CCSD(T)//ωB97X-D3(BJ) predicts that gaseous ReI5 (name: rhenium pentaiodide) (remark: not checked against measurements) has an electron affinity E(optimized neutral) − E(optimized anion) of 3.82 eV.